Relaxed structures from a DFT study of Zr on Sc's site next to Zr on Sc's site in Sc2O3 (Ia-3)

They can include metastable forms and reference structures, such as a clean host or a free molecule. Learned potentials proposed many of the starting structures, and made any amorphous part.

A periodic cell (O96Sc62Zr2, charge +2), relaxed in HSE06:
160
Lattice="0 9.8249 9.8249 -9.8249 -9.8249 0 0 -9.8249 9.8249" pbc="T T T"
O -1.544 -1.157 1.052
O -3.857 -3.374 1.158
O -6.083 -5.981 1.518
Sc -7.364 -7.372 2.461
Sc -4.571 -4.934 2.474
Sc -2.447 -2.47 2.495
Sc -0.33 -0.003 2.489
O -8.66 -8.758 3.398
O -6.081 -3.842 3.394
O -3.746 -1.065 3.385
O -5.986 -8.308 3.747
O -3.849 -6.425 3.747
O -1.068 -1.515 3.737
O -8.312 -6.079 3.842
O -3.397 -3.745 3.835
O -1.514 1.17 3.839
Sc -9.82 -7.363 4.57
Sc -4.918 -2.456 4.563
Sc -7.369 -9.474 4.906
Sc -2.451 -5.262 4.906
Sc -7.368 -4.566 4.916
Sc -2.462 -0.345 4.922
Sc -4.921 -7.359 5.255
Sc -0.008 -2.461 5.262
O -8.309 -10.992 5.98
O -3.4 -8.654 5.982
O -6.429 -6.081 5.982
O -1.516 -3.748 5.977
O -3.396 1.17 5.981
O -8.755 -8.31 6.08
O -1.073 -6.433 6.079
O -5.981 -3.397 6.076
O -3.845 -1.513 6.073
O -1.069 3.402 6.079
O -8.661 -13.665 6.434
O -6.079 -8.763 6.429
O -3.746 -5.981 6.428
O -8.659 -3.843 6.424
O -1.167 -1.068 6.421
Sc -7.406 -12.274 7.334
Sc -4.573 -9.804 7.312
Sc -2.461 -7.333 7.335
Sc -9.484 -9.82 7.365
Sc -7.376 -7.363 7.366
Sc -5.265 -4.905 7.37
Sc -0.358 -4.904 7.369
Sc -7.361 -2.461 7.37
Sc -2.462 -2.454 7.369
Sc -4.563 -0.001 7.373
Sc -2.454 2.45 7.372
Sc -0.339 4.904 7.365
O -8.658 -15.799 8.311
O -6.062 -10.901 8.321
O -1.189 -8.776 8.336
O -8.656 -5.983 8.308
O -3.747 -3.845 8.309
O -6.082 -1.068 8.31
O -1.166 1.071 8.309
O -8.75 -11.339 8.655
O -3.838 -8.334 8.666
O -5.976 -6.437 8.659
O -1.07 -3.399 8.658
O -8.758 -1.518 8.657
O -3.845 1.521 8.658
O -1.072 6.429 8.655
O -6.406 -13.551 8.777
O -3.406 -11.003 8.785
O -8.308 -8.659 8.759
O -1.519 -6.09 8.752
O -6.43 -3.75 8.754
O -3.398 -1.166 8.755
O -1.513 3.749 8.759
Sc -9.796 -17.166 9.462
Zr -4.929 -12.298 9.466
Sc -4.913 -2.455 9.475
Sc -0.002 2.454 9.478
Sc -7.379 -15.106 9.842
Sc -7.403 -10.156 9.831
Zr -2.444 -9.448 9.839
Sc -7.373 -5.262 9.823
Sc -2.459 -4.56 9.826
Sc -7.366 -0.352 9.826
Sc -2.459 0.35 9.826
Sc -2.424 5.244 9.831
Sc -4.943 -7.34 10.182
Sc -9.801 -2.474 10.171
Sc -0.007 -2.458 10.175
Sc -4.912 2.453 10.175
O -8.301 -13.573 10.892
O -6.414 -8.67 10.903
O -3.397 -6.09 10.896
O -8.313 -3.748 10.891
O -1.513 -1.167 10.895
O -6.433 1.168 10.892
O -3.401 3.761 10.899
O -8.761 -16.258 10.988
O -5.97 -11.361 10.982
O -1.073 -8.318 10.983
O -8.755 -6.429 10.992
O -3.843 -3.4 10.993
O -5.988 -1.515 10.992
O -1.071 1.518 10.992
O -8.651 -10.891 11.339
O -3.724 -8.771 11.318
O -6.08 -5.982 11.34
O -1.164 -3.845 11.34
O -8.675 -1.075 11.339
O -3.749 1.074 11.341
O -1.172 5.988 11.341
Sc -9.475 -14.735 12.282
Sc -7.392 -12.292 12.301
Sc -5.279 -9.82 12.315
Sc -7.378 -7.365 12.285
Sc -2.452 -7.332 12.319
Sc -9.472 -4.917 12.286
Sc -4.562 -4.903 12.282
Sc -7.367 -2.455 12.284
Sc -2.455 -2.457 12.281
Sc -5.264 -0.001 12.279
Sc -0.355 0.002 12.281
Sc -2.456 2.453 12.278
O -8.658 -8.754 13.221
O -1.168 -5.979 13.221
O -6.08 -3.843 13.224
O -3.747 -1.07 13.229
O -1.168 3.846 13.221
O -8.758 -13.22 13.569
O -5.975 -8.31 13.572
O -3.84 -6.433 13.574
O -8.759 -3.398 13.573
O -1.068 -1.514 13.577
O -6.431 -10.987 13.659
O -8.308 -6.079 13.668
O -3.399 -3.748 13.673
O -6.431 -1.166 13.671
O -1.519 1.167 13.669
Sc -4.915 -2.458 14.384
Sc 0 2.454 14.38
Sc -7.373 -9.467 14.74
Sc -2.459 -5.262 14.74
Sc -7.372 -4.56 14.729
Sc -2.453 -0.35 14.724
Sc -9.814 -12.278 15.084
Sc -4.912 -7.376 15.093
O -8.308 -10.988 15.806
O -6.429 -6.08 15.803
O -1.515 -3.743 15.804
O -8.761 -8.309 15.905
O -5.986 -3.396 15.915
O -3.843 -1.516 15.92
O -6.082 -8.753 16.254
O -3.748 -5.974 16.257
O -1.166 -1.068 16.266
Sc -2.418 -2.478 17.149
Sc -9.451 -9.838 17.182
Sc -7.368 -7.373 17.189
Sc -5.271 -4.944 17.163
O -3.755 -3.833 18.145
O -5.987 -6.414 18.482
O -8.322 -8.656 18.576

A periodic cell (O96Sc62Zr2), relaxed in HSE06:
160
Lattice="0 9.8249 9.8249 -9.8249 -9.8249 0 0 -9.8249 9.8249" pbc="T T T"
O -1.449 -1.167 1.046
O -3.864 -3.46 1.165
O -6.088 -5.987 1.519
Sc -2.521 -2.394 2.412
Sc -7.369 -7.369 2.451
Sc -4.574 -4.932 2.475
Sc -0.325 0 2.481
O -8.651 -8.76 3.402
O -6.092 -3.857 3.406
O -3.739 -1.059 3.456
O -5.979 -8.307 3.745
O -3.844 -6.431 3.75
O -1.069 -1.502 3.733
O -8.302 -6.087 3.844
O -3.409 -3.741 3.832
O -1.499 1.183 3.857
Sc -9.816 -7.365 4.574
Sc -4.918 -2.453 4.569
Sc -7.366 -9.475 4.909
Sc -2.457 -5.253 4.908
Sc -7.367 -4.572 4.917
Sc -2.455 -0.342 4.92
Sc -4.912 -7.356 5.26
Sc -0.004 -2.454 5.257
O -8.301 -10.992 5.984
O -3.392 -8.653 5.977
O -6.428 -6.084 5.987
O -1.515 -3.746 5.978
O -3.397 1.175 5.985
O -8.747 -8.309 6.082
O -1.073 -6.433 6.083
O -5.977 -3.402 6.084
O -3.846 -1.516 6.095
O -1.068 3.389 6.086
O -8.657 -13.666 6.435
O -6.073 -8.757 6.421
O -3.746 -5.984 6.434
O -8.648 -3.846 6.432
O -1.162 -1.072 6.428
Sc -4.547 -9.806 7.294
Sc -7.362 -12.3 7.381
Sc -9.473 -9.829 7.363
Sc -7.366 -7.372 7.374
Sc -2.437 -7.374 7.375
Sc -5.264 -4.909 7.372
Sc -0.353 -4.914 7.371
Sc -7.364 -2.452 7.364
Sc -2.459 -2.452 7.367
Sc -4.561 0.003 7.369
Sc -2.462 2.455 7.368
Sc -0.332 4.9 7.361
O -8.67 -15.813 8.313
O -6.027 -10.876 8.326
O -1.189 -8.78 8.309
O -8.653 -5.99 8.306
O -3.749 -3.84 8.307
O -6.078 -1.067 8.309
O -1.167 1.064 8.306
O -3.272 -10.98 8.579
O -1.054 6.413 8.636
O -8.749 -11.344 8.657
O -3.865 -8.335 8.696
O -5.981 -6.428 8.664
O -1.069 -3.398 8.656
O -8.751 -1.521 8.652
O -3.846 1.519 8.661
O -6.431 -13.556 8.774
O -8.313 -8.663 8.753
O -1.525 -6.086 8.759
O -6.431 -3.748 8.759
O -3.397 -1.164 8.757
O -1.508 3.739 8.757
Sc -0.017 -7.39 9.471
Sc -4.915 -2.452 9.47
Sc 0.001 2.45 9.475
Zr -4.767 -12.098 9.555
Sc -7.374 -15.08 9.824
Sc -7.41 -10.179 9.834
Sc -7.377 -5.266 9.829
Sc -2.463 -4.552 9.824
Sc -7.369 -0.354 9.821
Sc -2.462 0.353 9.822
Sc -2.428 5.236 9.824
Zr -2.629 -9.549 9.962
Sc -4.946 -7.328 10.204
Sc -9.801 -2.476 10.164
Sc -0.012 -2.463 10.178
Sc -4.917 2.457 10.176
O -8.341 -13.587 10.9
O -6.424 -8.682 10.88
O -3.398 -6.044 10.9
O -8.306 -3.751 10.896
O -1.529 -1.167 10.887
O -6.432 1.164 10.889
O -3.395 3.735 10.893
O -8.774 -16.277 10.993
O -6.133 -11.454 10.974
O -1.114 -8.332 11.002
O -8.759 -6.43 10.99
O -3.85 -3.384 10.991
O -5.982 -1.517 10.989
O -1.074 1.519 10.988
O -8.696 -10.892 11.343
O -6.085 -5.977 11.347
O -1.176 -3.847 11.341
O -8.646 -1.071 11.343
O -3.75 1.07 11.341
O -1.175 5.984 11.321
O -3.755 -8.609 11.443
Sc -5.193 -9.942 12.131
Sc -9.477 -14.746 12.278
Sc -7.417 -12.293 12.314
Sc -7.354 -7.394 12.3
Sc -2.438 -7.309 12.318
Sc -9.481 -4.914 12.282
Sc -4.559 -4.897 12.286
Sc -7.369 -2.456 12.281
Sc -2.459 -2.454 12.275
Sc -5.267 0.002 12.274
Sc -0.364 0.004 12.275
Sc -2.457 2.456 12.278
O -8.664 -8.76 13.217
O -1.156 -5.959 13.248
O -6.083 -3.843 13.223
O -3.747 -1.065 13.205
O -1.17 3.846 13.223
O -8.776 -13.248 13.581
O -6.424 -11.003 13.644
O -5.987 -8.286 13.578
O -3.839 -6.399 13.588
O -8.758 -3.397 13.571
O -1.066 -1.517 13.559
O -8.312 -6.079 13.671
O -3.397 -3.738 13.671
O -6.431 -1.164 13.664
O -1.52 1.169 13.666
Sc -9.82 -7.371 14.386
Sc -4.918 -2.455 14.371
Sc -7.339 -9.473 14.709
Sc -2.462 -5.261 14.748
Sc -7.371 -4.562 14.74
Sc -2.447 -0.355 14.712
Sc -9.803 -12.276 15.078
Sc -4.926 -7.37 15.082
O -8.294 -10.993 15.798
O -6.431 -6.067 15.819
O -1.482 -3.761 15.774
O -8.754 -8.31 15.899
O -5.979 -3.388 15.908
O -3.841 -1.518 15.861
O -1.152 -1.077 16.219
O -6.077 -8.752 16.258
O -3.743 -5.96 16.278
Sc -2.416 -2.496 17.112
Sc -9.478 -9.824 17.188
Sc -7.373 -7.369 17.192
Sc -5.27 -4.896 17.214
O -3.736 -3.794 18.154
O -5.986 -6.421 18.488
O -8.32 -8.663 18.58

A periodic cell (O96Sc62Zr2, charge -1, net moment 1 μB), relaxed in HSE06:
160
Lattice="0 9.8249 9.8249 -9.8249 -9.8249 0 0 -9.8249 9.8249" pbc="T T T"
O -1.39 -1.154 1.046
O -3.883 -3.512 1.171
O -6.088 -5.993 1.521
Sc -2.563 -2.353 2.343
Sc -7.369 -7.369 2.452
Sc -4.576 -4.932 2.478
Sc -0.322 -0.001 2.477
O -8.646 -8.756 3.406
O -6.102 -3.856 3.409
O -3.752 -1.046 3.479
O -5.976 -8.307 3.747
O -1.069 -1.484 3.736
O -3.84 -6.441 3.751
O -8.3 -6.085 3.845
O -3.428 -3.742 3.841
O -1.497 1.191 3.862
Sc -9.817 -7.364 4.573
Sc -4.913 -2.452 4.569
Sc -7.364 -9.474 4.913
Sc -2.464 -5.242 4.902
Sc -7.367 -4.568 4.918
Sc -2.453 -0.342 4.913
Sc -0.012 -2.447 5.246
Sc -4.906 -7.359 5.266
O -8.311 -10.989 5.975
O -3.393 -8.653 5.979
O -6.429 -6.081 5.987
O -1.521 -3.739 5.979
O -3.398 1.177 5.986
O -8.748 -8.305 6.082
O -1.068 -6.419 6.076
O -5.976 -3.402 6.087
O -3.847 -1.517 6.104
O -1.069 3.387 6.087
O -8.665 -13.67 6.42
O -6.074 -8.747 6.424
O -3.747 -5.976 6.427
O -8.646 -3.844 6.435
O -1.165 -1.07 6.434
Sc -4.553 -9.8 7.331
Sc -7.356 -12.305 7.385
Sc -9.471 -9.833 7.362
Sc -7.367 -7.369 7.372
Sc -2.433 -7.378 7.382
Sc -5.262 -4.91 7.372
Sc -0.351 -4.913 7.366
Sc -2.457 -2.451 7.367
Sc -7.363 -2.449 7.364
Sc -4.559 0.004 7.368
Sc -2.463 2.456 7.367
Sc -0.334 4.903 7.361
O -8.673 -15.818 8.312
O -6.059 -10.889 8.28
O -1.167 -8.759 8.288
O -8.655 -5.987 8.306
O -3.748 -3.841 8.309
O -6.073 -1.067 8.309
O -1.166 1.064 8.307
O -3.215 -10.962 8.549
O -1.051 6.409 8.627
O -6.47 -13.586 8.747
O -8.756 -11.34 8.658
O -8.312 -8.66 8.749
O -3.85 -8.277 8.679
O -5.989 -6.425 8.664
O -1.068 -3.395 8.656
O -8.745 -1.52 8.651
O -3.844 1.516 8.662
O -1.522 -6.077 8.76
O -6.43 -3.746 8.761
O -3.394 -1.164 8.761
O -1.509 3.736 8.755
Sc -0.03 -7.399 9.473
Sc -4.912 -2.452 9.47
Sc 0 2.452 9.474
Zr -4.731 -12.021 9.604
Sc -7.374 -15.082 9.819
Sc -7.394 -10.176 9.822
Sc -7.377 -5.265 9.831
Sc -2.461 -4.552 9.824
Sc -7.365 -0.354 9.823
Sc -2.46 0.353 9.822
Sc -2.441 5.236 9.82
Zr -2.686 -9.588 9.982
Sc -4.947 -7.341 10.201
Sc -9.802 -2.473 10.16
Sc -0.008 -2.46 10.178
Sc -4.915 2.455 10.178
O -8.342 -13.586 10.903
O -6.455 -8.665 10.889
O -3.4 -6.038 10.899
O -8.301 -3.749 10.896
O -1.529 -1.167 10.887
O -6.429 1.162 10.893
O -3.39 3.715 10.889
O -8.777 -16.279 10.998
O -6.137 -11.451 10.982
O -1.125 -8.322 11.006
O -8.766 -6.423 10.988
O -3.847 -3.381 10.992
O -5.972 -1.518 10.989
O -1.071 1.517 10.987
O -8.696 -10.89 11.339
O -6.086 -5.973 11.346
O -1.176 -3.846 11.342
O -8.622 -1.066 11.348
O -3.748 1.062 11.342
O -1.179 5.985 11.301
O -3.772 -8.592 11.479
Sc -5.19 -9.935 12.122
Sc -9.475 -14.746 12.277
Sc -7.419 -12.29 12.318
Sc -7.358 -7.387 12.302
Sc -2.432 -7.31 12.31
Sc -9.493 -4.903 12.276
Sc -4.559 -4.899 12.286
Sc -7.366 -2.455 12.279
Sc -2.458 -2.453 12.277
Sc -5.266 0.001 12.277
Sc -0.362 0.004 12.276
Sc -2.458 2.455 12.279
O -8.667 -8.757 13.218
O -6.082 -3.844 13.221
O -3.745 -1.064 13.204
O -1.174 3.848 13.216
O -1.154 -5.952 13.252
O -8.779 -13.247 13.583
O -6.431 -11 13.645
O -5.997 -8.273 13.587
O -3.841 -6.392 13.592
O -8.76 -3.391 13.564
O -1.065 -1.516 13.557
O -8.321 -6.072 13.671
O -3.395 -3.735 13.672
O -6.428 -1.163 13.666
O -1.519 1.17 13.668
Sc -9.823 -7.365 14.387
Sc -4.917 -2.452 14.375
Sc -7.339 -9.469 14.709
Sc -2.462 -5.262 14.748
Sc -7.375 -4.56 14.74
Sc -2.452 -0.353 14.722
Sc -9.804 -12.272 15.08
Sc -4.927 -7.364 15.086
O -8.29 -10.993 15.798
O -6.433 -6.065 15.822
O -1.476 -3.764 15.765
O -8.752 -8.307 15.898
O -5.98 -3.391 15.901
O -3.846 -1.514 15.858
O -1.147 -1.077 16.209
O -6.076 -8.753 16.261
O -3.742 -5.959 16.282
Sc -2.426 -2.503 17.109
Sc -9.482 -9.82 17.192
Sc -7.374 -7.367 17.195
Sc -5.273 -4.88 17.227
O -3.737 -3.78 18.15
O -5.983 -6.431 18.491
O -8.312 -8.665 18.584

A periodic cell (O96Sc62Zr2, charge +2), relaxed in DD-r2SCAN (23.5% exact exchange):
160
Lattice="0 9.7988 9.7988 -9.7988 -9.7988 0 0 -9.7988 9.7988" pbc="T T T"
O -1.539 -1.157 1.05
O -3.845 -3.366 1.157
O -6.067 -5.964 1.515
Sc -7.344 -7.353 2.455
Sc -4.56 -4.922 2.469
Sc -2.438 -2.465 2.49
Sc -0.326 -0.004 2.484
O -8.636 -8.735 3.389
O -6.064 -3.832 3.385
O -3.735 -1.063 3.375
O -5.969 -8.286 3.738
O -3.839 -6.409 3.738
O -1.063 -1.512 3.728
O -8.289 -6.063 3.833
O -3.388 -3.736 3.827
O -1.51 1.167 3.83
Sc -9.794 -7.344 4.56
Sc -4.904 -2.45 4.554
Sc -7.35 -9.451 4.894
Sc -2.445 -5.246 4.894
Sc -7.349 -4.555 4.904
Sc -2.454 -0.343 4.909
Sc -4.908 -7.34 5.239
Sc -0.007 -2.454 5.247
O -8.287 -10.964 5.964
O -3.391 -8.632 5.965
O -6.412 -6.065 5.966
O -1.513 -3.738 5.961
O -3.386 1.167 5.964
O -8.732 -8.288 6.064
O -1.069 -6.416 6.064
O -5.964 -3.387 6.061
O -3.835 -1.509 6.057
O -1.065 3.392 6.064
O -8.637 -13.63 6.417
O -6.064 -8.74 6.413
O -3.735 -5.965 6.412
O -8.635 -3.833 6.408
O -1.164 -1.065 6.405
Sc -7.386 -12.242 7.316
Sc -9.46 -9.794 7.346
Sc -4.564 -9.779 7.293
Sc -7.356 -7.343 7.347
Sc -2.454 -7.315 7.316
Sc -0.355 -4.892 7.35
Sc -0.336 4.891 7.346
Sc -5.249 -4.892 7.351
Sc -7.342 -2.454 7.351
Sc -2.455 -2.448 7.351
Sc -4.553 -0.002 7.354
Sc -2.447 2.443 7.352
O -8.634 -15.757 8.289
O -6.047 -10.871 8.299
O -1.185 -8.752 8.312
O -8.632 -5.966 8.287
O -3.736 -3.836 8.287
O -6.066 -1.065 8.288
O -1.163 1.067 8.287
O -8.727 -11.309 8.633
O -3.829 -8.312 8.642
O -5.959 -6.42 8.636
O -1.066 -3.39 8.635
O -8.736 -1.514 8.635
O -3.835 1.517 8.635
O -1.069 6.412 8.632
O -8.285 -8.635 8.737
O -1.515 -6.075 8.73
O -6.413 -3.739 8.732
O -3.388 -1.164 8.733
O -1.509 3.738 8.736
O -6.391 -13.516 8.754
O -3.396 -10.975 8.76
Sc -9.77 -17.121 9.44
Zr -4.917 -12.267 9.445
Sc -4.899 -2.449 9.453
Sc -0.002 2.448 9.455
Sc -7.359 -15.064 9.815
Sc -7.384 -10.126 9.805
Zr -2.437 -9.426 9.812
Sc -7.353 -5.246 9.798
Sc -2.452 -4.55 9.8
Sc -7.346 -0.349 9.801
Sc -2.452 0.347 9.8
Sc -2.417 5.227 9.806
Sc -9.775 -2.468 10.143
Sc -0.006 -2.451 10.146
Sc -4.898 2.446 10.146
Sc -4.93 -7.321 10.153
O -8.277 -13.536 10.863
O -6.397 -8.646 10.873
O -3.387 -6.076 10.867
O -8.289 -3.738 10.862
O -1.509 -1.165 10.867
O -6.416 1.166 10.862
O -3.391 3.75 10.87
O -8.738 -16.215 10.96
O -5.954 -11.329 10.955
O -1.068 -8.296 10.955
O -8.732 -6.413 10.964
O -3.833 -3.392 10.965
O -5.971 -1.512 10.964
O -1.067 1.514 10.964
O -8.628 -10.861 11.311
O -3.714 -8.748 11.29
O -6.064 -5.966 11.311
O -1.16 -3.836 11.311
O -8.651 -1.072 11.31
O -3.738 1.07 11.312
O -1.169 5.97 11.312
Sc -9.451 -14.696 12.25
Sc -2.449 -2.451 12.249
Sc -5.247 -0.002 12.247
Sc -0.352 0.002 12.249
Sc -2.449 2.446 12.246
Sc -7.373 -12.258 12.27
Sc -5.262 -9.794 12.283
Sc -7.357 -7.346 12.253
Sc -2.445 -7.314 12.286
Sc -9.448 -4.904 12.254
Sc -4.552 -4.891 12.25
Sc -7.347 -2.449 12.252
O -8.634 -8.732 13.186
O -1.164 -5.963 13.186
O -6.063 -3.834 13.19
O -3.737 -1.067 13.194
O -1.165 3.836 13.186
O -8.735 -13.185 13.534
O -5.958 -8.287 13.536
O -3.83 -6.416 13.538
O -8.736 -3.389 13.537
O -1.064 -1.511 13.541
O -6.413 -10.958 13.624
O -8.285 -6.063 13.633
O -3.389 -3.738 13.638
O -6.414 -1.164 13.636
O -1.515 1.164 13.634
Sc -4.902 -2.451 14.349
Sc 0 2.447 14.345
Sc -7.353 -9.444 14.701
Sc -2.451 -5.246 14.701
Sc -7.352 -4.55 14.691
Sc -2.446 -0.348 14.686
Sc -9.788 -12.245 15.043
Sc -4.898 -7.356 15.051
O -8.285 -10.96 15.763
O -6.412 -6.064 15.761
O -1.511 -3.733 15.761
O -8.738 -8.287 15.864
O -5.968 -3.386 15.874
O -3.834 -1.513 15.878
O -6.065 -8.731 16.211
O -3.737 -5.958 16.215
O -1.164 -1.064 16.224
Sc -9.428 -9.811 17.136
Sc -7.348 -7.353 17.144
Sc -5.255 -4.931 17.118
Sc -2.413 -2.473 17.104
O -3.744 -3.826 18.097
O -5.97 -6.398 18.433
O -8.299 -8.633 18.529

A periodic cell (O96Sc62Zr2), relaxed in DD-r2SCAN (23.5% exact exchange):
160
Lattice="0 9.7988 9.7988 -9.7988 -9.7988 0 0 -9.7988 9.7988" pbc="T T T"
O -1.446 -1.166 1.047
O -3.852 -3.45 1.165
O -6.072 -5.97 1.516
Sc -7.351 -7.349 2.445
Sc -2.509 -2.393 2.412
Sc -4.564 -4.919 2.469
Sc -0.322 0 2.475
O -8.628 -8.737 3.393
O -6.076 -3.846 3.397
O -3.729 -1.056 3.446
O -5.963 -8.284 3.735
O -3.835 -6.414 3.741
O -1.066 -1.5 3.725
O -8.28 -6.071 3.835
O -3.399 -3.731 3.825
O -1.497 1.179 3.849
Sc -9.791 -7.345 4.565
Sc -4.905 -2.446 4.559
Sc -7.347 -9.451 4.897
Sc -2.451 -5.238 4.897
Sc -7.348 -4.56 4.905
Sc -2.45 -0.339 4.908
Sc -4.9 -7.336 5.244
Sc -0.003 -2.448 5.243
O -8.279 -10.962 5.969
O -3.383 -8.629 5.96
O -6.412 -6.068 5.971
O -1.512 -3.736 5.963
O -3.388 1.173 5.969
O -8.726 -8.286 6.067
O -1.07 -6.416 6.068
O -5.961 -3.392 6.068
O -3.837 -1.512 6.079
O -1.065 3.38 6.072
O -8.634 -13.629 6.42
O -6.059 -8.733 6.404
O -3.736 -5.968 6.419
O -8.625 -3.836 6.417
O -1.16 -1.068 6.413
Sc -9.451 -9.802 7.345
Sc -4.539 -9.78 7.274
Sc -7.345 -2.445 7.345
Sc -2.453 -2.446 7.348
Sc -4.552 0.004 7.35
Sc -2.456 2.449 7.349
Sc -0.33 4.887 7.342
Sc -7.342 -12.264 7.363
Sc -7.347 -7.352 7.355
Sc -2.434 -7.355 7.357
Sc -5.248 -4.895 7.353
Sc -0.351 -4.901 7.353
O -8.647 -15.77 8.292
O -6.014 -10.843 8.304
O -1.188 -8.758 8.289
O -8.63 -5.972 8.285
O -3.739 -3.83 8.285
O -6.062 -1.062 8.287
O -1.165 1.061 8.285
O -8.728 -11.313 8.635
O -3.263 -10.95 8.55
O -5.966 -6.409 8.641
O -1.066 -3.388 8.633
O -8.729 -1.516 8.63
O -3.838 1.516 8.638
O -1.051 6.397 8.615
O -8.292 -8.639 8.731
O -3.859 -8.311 8.672
O -1.522 -6.07 8.737
O -6.415 -3.736 8.738
O -3.388 -1.161 8.735
O -1.505 3.729 8.735
O -6.414 -13.517 8.754
Sc -0.018 -7.37 9.449
Sc -4.902 -2.445 9.448
Zr -4.754 -12.063 9.535
Sc 0 2.444 9.453
Sc -7.355 -15.037 9.799
Sc -7.392 -10.149 9.809
Sc -7.357 -5.249 9.804
Sc -2.457 -4.541 9.798
Sc -7.35 -0.35 9.796
Sc -2.456 0.351 9.797
Sc -2.423 5.221 9.798
Zr -2.626 -9.529 9.936
Sc -9.776 -2.469 10.136
Sc -0.013 -2.455 10.15
Sc -4.904 2.451 10.148
Sc -4.932 -7.307 10.176
O -8.318 -13.549 10.872
O -6.12 -11.42 10.948
O -6.409 -8.656 10.85
O -3.388 -6.027 10.871
O -8.283 -3.74 10.868
O -1.526 -1.163 10.858
O -6.416 1.162 10.86
O -3.387 3.725 10.864
O -8.752 -16.233 10.965
O -1.11 -8.308 10.975
O -8.736 -6.414 10.962
O -3.841 -3.374 10.963
O -5.966 -1.513 10.961
O -1.071 1.516 10.96
O -8.674 -10.862 11.314
O -6.07 -5.959 11.319
O -1.174 -3.837 11.312
O -8.623 -1.067 11.314
O -3.74 1.067 11.312
O -1.172 5.968 11.295
O -3.748 -8.582 11.415
Sc -5.181 -9.909 12.106
Sc -9.454 -14.706 12.246
Sc -7.35 -2.449 12.249
Sc -2.453 -2.448 12.243
Sc -5.251 0.002 12.242
Sc -0.362 0.005 12.244
Sc -2.451 2.45 12.246
Sc -7.399 -12.26 12.282
Sc -7.335 -7.373 12.267
Sc -2.431 -7.289 12.286
Sc -9.457 -4.901 12.251
Sc -4.55 -4.884 12.255
O -8.641 -8.736 13.182
O -1.153 -5.941 13.214
O -6.068 -3.833 13.188
O -3.737 -1.061 13.17
O -1.167 3.836 13.188
O -8.754 -13.212 13.546
O -5.967 -8.27 13.539
O -8.735 -3.387 13.536
O -1.063 -1.513 13.524
O -6.408 -10.974 13.61
O -3.831 -6.382 13.553
O -8.289 -6.063 13.636
O -3.387 -3.727 13.637
O -6.415 -1.16 13.629
O -1.517 1.167 13.631
Sc -4.906 -2.448 14.335
Sc -9.794 -7.351 14.351
Sc -7.321 -9.45 14.672
Sc -2.456 -5.245 14.71
Sc -7.351 -4.551 14.702
Sc -2.442 -0.352 14.674
Sc -9.777 -12.243 15.037
Sc -4.912 -7.35 15.04
O -1.478 -3.751 15.731
O -8.272 -10.963 15.756
O -6.414 -6.051 15.777
O -3.832 -1.515 15.818
O -8.732 -8.287 15.859
O -5.962 -3.378 15.868
O -6.062 -8.729 16.215
O -3.734 -5.944 16.235
O -1.15 -1.073 16.177
Sc -9.457 -9.798 17.143
Sc -7.354 -7.349 17.147
Sc -2.411 -2.49 17.066
Sc -5.254 -4.882 17.17
O -3.725 -3.786 18.106
O -5.97 -6.404 18.44
O -8.299 -8.639 18.532
